{"compound": "CeLi2CsCl6", "space_group": "R-3", "method": "r²SCAN", "largest local spin magnetic moment μ_spin [μ_B]": 0.994}
{"compound": "MoFeLaC2", "space_group": "I-4m2", "method": "r²SCAN", "calculated energy gap [eV]": 0.00}